Computed values

SrRhAuGa2 (space group No. 67), palladium-for-rhodium substitution, 1 in 6 / DFT (r2SCAN) (remark: doubtful) / energy of substitution: -0.05 eV
orthorhombic perovskite BaTiO3, lutetium-for-barium substitution, 25% Lu / DFT (r2SCAN) (remark: doubtful: the result may have an error that comes from the set-up or the analysis) / average of the 12 shortest interatomic distances from the doping site: 2.755 Å
cubic Y2O3, vanadium-for-yttrium substitution (site 1 of 2), 1 in 16 / PBEsol+DMFT / highest long-lived on-site d-electron moment in the paramagnetic (PM) phase: 1.969 Bohr magnetons / maximum instantaneous local moment of a d shell: 2.142 Bohr magnetons
Ir2ZnAl (space group Fm-3m), (110) surface, 12.7 Å film / WC (remark: doubtful) / density of states within about 0.2 eV of the Fermi energy: 0.561 states/eV per atom
BaSr2RhO5 (space group Immm), (100) surface, 7.6 Å film / optPBE-vdW / workfunction: 3.17 eV
Na2CdGeO4 (space group No. 82), neutral antisite germanium on the cadmium sublattice, 40-atom cell / DFT (r2SCAN) / average outward displacement of the defect's nearest neighbors: -0.001 Å / maximum atomic displacement in the host lattice: 1.045 Å
hexagonal ZrO (space group P-62m), Pt substituting for Zr (3-fold site), 5.56% Pt / hybrid DFT (HSE06) / density of states within about 0.4 eV of the Fermi energy: 0.076 states/eV per atom
Y5Co2Si (space group Fmmm) / DFT (r2SCAN) / density of states within about 0.4 eV of the Fermi energy: 0.930 states/eV per atom
Mg2Au4CuSn (space group No. 166), neutral magnesium vacancy defect, 32-atom cell, from the pure elements / hybrid DFT (HSE06) (remark: doubtful: it includes the strain energy of another functional's geometry) / ΔEf: 1.13 eV
Zr2WSi2 (space group P4/mbm) / DFT (r2SCAN) / density of states within about 0.4 eV of the Fermi energy: 0.344 states/eV per atom
Pd2CuAl (space group No. 139) / DFT-PBEsol / density of states within about 0.4 eV of the Fermi energy: 0.255 states/eV per atom
AlNbO4 (space group No. 13), magnesium-for-aluminum substitution, 1 in 8 / DFT (r2SCAN) / cell length a: 4.552 Å / b lattice parameter: 5.489 Å / lattice parameter c: 4.892 Å / average of the 6 shortest interatomic distances from the doping site: 2.042 Å / per-atom volume change ΔV/V0: 1.505 %
Y6RuSb2 (space group P-62m), (10-10) surface, 14.1 Å film / DFT (r2SCAN) / γ_surf: 0.85 J/m2
Sr2Ag(001) (space group No. 12), 22.5 Å film / hybrid DFT (HSE06) / workfunction: 2.56 eV
PtTe(101) (space group No. 131), 10.2 Å film / mBEEF / workfunction: 5.28 eV
B4P2AsSb (space group No. 25) / DFT (r2SCAN) / cell length a: 3.368 Å / b lattice parameter: 6.745 Å / lattice parameter c: 4.793 Å
SnGeSi4(100) (space group No. 119), 4.0 Å film, hydrogen-capped / DFT-PBEsol / theoretical minimum direct band gap: 1.468 eV
Ba2NiN2(001) (space group No. 139), 12.6 Å film / r2SCAN+rVV10 / electron affinity χ: 1.03 eV
Ag2CuAl4 (space group No. 44), neutral aluminum vacancy defect (next to 5 Ag, 3 Al and 4 Cu), 35-atom cell, from the pure elements / DFT-PBEsol / ΔEf: 0.96 eV
TaWMo4Al2(11-20) (space group No. 166), 8.9 Å film / DFT-PBEsol / γ_surf: 2.52 J/m2
IrCu2Al9 (space group No. 123), zinc-for-aluminum substitution (site 4 of 4), 1 in 36 / hybrid DFT (HSE06) / density of states within about 0.4 eV of the Fermi energy: 0.269 states/eV per atom
ZrTiMo2Ge2 (space group Pmn21) / DFT (LDA) (remark: doubtful: it includes the strain energy of another functional's geometry) / mixing energy relative to ZrMoGe and TiMoGe in the Pnma structure: 13.22 meV atom⁻¹
CaPd2Au4 (space group No. 139) / DFT-PBEsol (remark: without LO-TO splitting) / highest Γ-point phonon frequency: 232 1/cm
Mg2ScAu4Al (space group No. 166), neutral antisite scandium on the magnesium sublattice, 32-atom cell / OFR2 / density of states within about 0.4 eV of the Fermi energy: 0.381 states/eV per atom
LaRuAsO (space group No. 129) / PBEsol+DMFT / highest long-lived on-site d-electron moment in the paramagnetic (PM) phase: 0.091 Bohr magnetons / maximum instantaneous local moment of a d shell: 1.478 Bohr magnetons / quasiparticle mass renormalization: 1.139
Na3AuO2(100) (space group No. 136), 9.7 Å film / DFT (r2SCAN) / γ_surf: 0.60 J/m2
Te2Se, neutral Te vacancy (3-fold site) in a sheet, 48-atom cell, Se-rich / DFT-PBEsol / ΔEf: 0.86 eV
In3BN4 (space group No. 215), neutral hydrogen interstitial, 64-atom cell, from the pure elements / r2SCAN-L (remark: doubtful: it includes the strain energy of another functional's geometry) / ΔEf: -0.50 eV
In2MnZr2S6(010) (space group No. 12), 5.4 Å film / DFT (r2SCAN) (remark: not the ground state) / net magnetic moment μ: 0.45 μB/atom
Ca2IrCuN (space group No. 123), neutral nitrogen vacancy defect, 30-atom cell, from the pure elements / DFT-PBEsol / ΔEf: 3.08 eV
PbZnSeTe (space group No. 156) / rVV10 / Hill shear modulus: 10.36 GPa / E_VRH: 27.44 GPa / elastic stiffness coefficient c11: 58.71 GPa / elastic stiffness coefficient c12: 25.06 GPa / elastic stiffness coefficient c13: 13.72 GPa / elastic stiffness coefficient c33: 29.67 GPa
ordered Ba2AsCl0.5I0.5 (space group No. 10), sulfur-for-chlorine substitution, 1 in 4 / DFT-PBEsol / energy of substitution: 1.39 eV